Calculated properties

crystal  symmetry  functional  cell volume per atom [Å3/atom]
PbTi2SnO6  P4mm  r2SCAN meta-GGA  13.4